{"formula": "Bi4TeSeS", "sg": "P21/m", "xc": "GFN1-xTB (tight binding)", "remark": "doubtful: it relaxed to a cell whose proportions differ from the given one's by over 8%", "energy of mixing ΔE_mix (reference states: Bi4Se2S and Bi4Te2S, both in space group R-3m) [meV per atom]": 3.242}
{"formula": "Bi8TeSe3S2", "sg": "Pm", "xc": "PBEsol+D3(BJ)", "remark": "doubtful: it includes the strain energy of another functional's geometry", "energy of mixing ΔE_mix (reference states: Bi4Se2S and Bi4Te2S, both in space group R-3m) [meV per atom]": 3.050}
{"formula": "Bi8Te3SeS2", "sg": "Pm", "xc": "rev-vdW-DF2", "energy of mixing ΔE_mix (reference states: Bi4Se2S and Bi4Te2S, both in space group R-3m) [meV per atom]": 1.947}